Q: What does LAK give for La2 O6 Sr1 Ti1 (space group R-3) (remark: doubtful)?
A: The conduction-band effective mass is 2.11 m_0.

Q: What does r2SCAN+D3(BJ) give for C9H3F2NO2S (space group C2/c)?
A: The conduction-band effective mass is 5.87 m_0.

Task: estimate the DFT (LDA) result for Ag3 Nb1 Se1 Te3 (space group Ima2) (Cm-type order, 42% pairs of dissimilar atoms) (remark: doubtful).
Answer: conduction-band effective mass 1.02 m_0

Task: estimate the r2SCAN+rVV10 result for C8H6BrN3O2 (space group P-1) (+1.2% biaxial strain in the (001) plane) (remark: doubtful).
Answer: conduction-band effective mass 4.91 m_0

Task: estimate the DFT (r2SCAN) result for Hg3 Pb2 S4 Se1 (space group Imm2) (remark: doubtful).
Answer: conduction-band effective mass 0.43 m_0

Q: What does GLLB-SC give for ordered Ge0.5Si0.5O2 (space group Fdd2) (+3% [001] uniaxial strain, lateral dimensions fixed)?
A: The conduction-band effective mass is 0.54 m_0.

Task: estimate the DFT (LDA) result for Ge1 Li2 Se4 Sr1 (space group I-42m) (at 1.5 GPa).
Answer: conduction-band effective mass 0.33 m_0

Task: estimate the DFT (LDA) result for MoO3-II (space group P2_1/m) (sheared by +1.5% between the [100] and [010] axes) (remark: doubtful).
Answer: conduction-band effective mass 1.06 m_0

Q: What does HSE06+D3(BJ) give for C12H8AgN5O3 (space group C2) (at 3 GPa)?
A: The conduction-band effective mass is 1.89 m_0.

Task: estimate the hybrid DFT (HSE06) result for Ge1 O8 Si2 Sn1 (space group Pm).
Answer: conduction-band effective mass 0.36 m_0

Task: estimate the HSE06+D3(BJ) result for C12H12N2Te2 (space group P-1) (at 2 GPa).
Answer: conduction-band effective mass 0.86 m_0

Q: What does DFT (r2SCAN) give for Au1 Ir1 S4 (space group P2/m) ((001) in-plane biaxial strain of +2.25%, no out-of-plane cell relaxation) (remark: doubtful)?
A: The conduction-band effective mass is 0.52 m_0.